Calculated properties

tetragonal Be₂CaGe₂ (No. 129), Zr atom occupying a Ca lattice site, substitution level 1/8
functional: DFT-PBE
substitution energy: 0.97 eV

tetragonal cadmium indium selenide (CdIn₂Se₄) (No. 111), Ga atom occupying a Cd lattice site, substitution level 1/4
functional: PET-OMat-S (machine-learned potential)
substitution energy: 0.10 eV